Simulation summary

the reaction Co(CH2CHCH2)(CO)3(g) + 1/6 (CH3)2NNH2(g) → Co(s) + 3/2 CH2CCH2(g) + 3/2 CO2(g) + 1/3 HCN(g) / ωB97M-V with measured sublimation enthalpies (remark: this method missed its lab check) / reaction enthalpy at 298 K: -0.07 eV
the reaction Sc(Me-amd)3(g) + 1/3 Si3H8(g) → ScSi(s) + 3 C2H4(g) + 6 HCN(g) + 35/6 H2(g), Me-amd: N,N'-dimethylacetamidinate / ωB97M(2) with measured sublimation enthalpies and rev-vdW-DF2's formation energy of the solid (remark: the same calculation in ωB97M-V missed its lab check) / reaction enthalpy at 298 K: 11.77 eV